Relaxed structures from a DFT study of the reaction H2* → 2 H* on Al-terminated Al3Ta(110) precovered with 8.6 CH3 per nm²

They can include metastable forms and reference structures, such as a clean host or a free molecule. Learned potentials proposed many of the starting structures, and made any amorphous part.

A slab (Al66C12H36Ta18), relaxed in rev-vdW-DF2 with the first 48 atoms held:
132
Lattice="10.8783 0 0 -2.7196 12.8247 0 0 0 25" pbc="T T F"
Al 1.36 2.138 6
Al 4.079 2.138 6
Al 6.799 2.138 6
Al 9.518 2.138 6
Al -1.36 6.412 6
Al 1.36 6.412 6
Al 4.079 6.412 6
Al 6.799 6.412 6
Al -1.36 10.687 6
Al 1.36 10.687 6
Al 4.079 10.687 6
Al 6.799 10.687 6
Al 0 0 7.36
Ta 2.72 0 7.36
Al 5.439 0 7.36
Ta 8.159 0 7.36
Ta 0 4.275 7.36
Al 2.72 4.275 7.36
Ta 5.439 4.275 7.36
Al 8.159 4.275 7.36
Al 0 8.55 7.36
Ta 2.72 8.55 7.36
Al 5.439 8.55 7.36
Ta 8.159 8.55 7.36
Al 1.36 2.138 8.72
Al 4.079 2.138 8.72
Al 6.799 2.138 8.72
Al 9.518 2.138 8.72
Al -1.36 6.412 8.72
Al 1.36 6.412 8.72
Al 4.079 6.412 8.72
Al 6.799 6.412 8.72
Al -1.36 10.687 8.72
Al 1.36 10.687 8.72
Al 4.079 10.687 8.72
Al 6.799 10.687 8.72
Ta 0 0 10.079
Al 2.72 0 10.079
Ta 5.439 0 10.079
Al 8.159 0 10.079
Al 0 4.275 10.079
Ta 2.72 4.275 10.079
Al 5.439 4.275 10.079
Ta 8.159 4.275 10.079
Ta 0 8.55 10.079
Al 2.72 8.55 10.079
Ta 5.439 8.55 10.079
Al 8.159 8.55 10.079
Al 4.081 2.138 11.444
Al 6.797 2.097 11.447
Al 9.511 2.136 11.439
Al 1.368 2.15 11.448
Al 1.335 6.413 11.448
Al 4.074 6.4 11.442
Al 9.504 6.443 11.389
Al 6.797 10.701 11.398
Al 6.803 6.391 11.467
Al -1.373 10.699 11.451
Al 1.376 10.701 11.454
Al 4.101 10.66 11.49
Ta 2.734 0.025 12.71
Ta 5.418 4.238 12.681
Ta -0.026 4.285 12.692
Ta 2.69 8.512 12.699
Ta 8.152 8.543 12.839
Ta 5.469 12.808 12.806
Al 0.039 0.086 12.859
Al 8.111 4.224 12.894
Al 0.021 8.649 12.937
Al 2.691 4.31 12.986
Al 5.416 8.417 12.993
Al 2.729 12.785 13.023
Al 9.501 6.302 13.979
Al 6.783 10.64 13.989
Al 6.767 2.095 14.24
Al 4.053 2.209 14.214
Al 9.522 2.34 14.206
Al -1.364 10.847 14.245
Al 1.35 2.059 14.27
Al 6.689 6.133 14.259
Al 1.309 6.389 14.255
Al 4.013 6.428 14.27
Al 3.985 10.394 14.274
Al 1.327 10.735 14.252
H 8.404 0.158 14.987
H 8.413 8.627 15.052
C 9.16 7.805 15.275
C 6.401 12.149 15.266
H -0.791 8.306 15.573
H 7.328 12.639 15.572
C 3.804 3.051 16.041
C 6.401 1.498 16.145
C 9.211 2.78 16.146
H 2.923 3.706 16.082
H 5.912 11.711 16.143
H 5.482 0.899 16.227
C 1.183 1.621 16.229
H 4.692 3.683 16.174
C 7.08 5.747 16.195
C 0.937 6.213 16.235
H 8.71 7.332 16.157
C 4.378 10.051 16.215
C -1.74 10.79 16.237
C 1.433 11.119 16.231
H 8.273 3.321 16.312
C 4.099 6.685 16.267
H 10.04 3.453 16.414
H 8.083 5.339 16.374
H -0.064 5.799 16.433
H 5.349 9.556 16.381
H 7.234 0.86 16.474
H 2.055 1.003 16.491
H 0.281 1.053 16.48
H 6.351 4.975 16.489
H 3.595 9.351 16.537
H 8.151 10.371 16.486
H 2.38 11.601 16.501
H 0.622 11.813 16.489
H 3.216 7.252 16.583
H 4.98 7.27 16.553
H 1.667 5.516 16.675
H -1.687 11.804 16.656
H 9.225 1.917 16.825
H 6.319 2.337 16.848
H 4.118 5.733 16.813
H 1.022 7.174 16.768
H -0.988 10.18 16.754
H 1.33 10.208 16.843
H 3.749 2.331 16.867
H 1.191 2.52 16.861
H 6.936 6.609 16.864
H 4.322 10.933 16.869
